At the r²SCANh level, anti-bixbyite beryllium phosphide shows a net spin moment of 0.00 μB per atom.